DFT results

At the r2SCAN+rVV10, corrected for spin-orbit coupling level, KYbSiS4 (P2_1) shows a heat of formation of -1.5 eV per atom.
According to LAK, Cr5B3 (I4/mcm) has a heat of formation of -0.2 eV per atom. Measurements on it find a formation enthalpy of -248.9 kJ/mol (tetragonal, 298 K).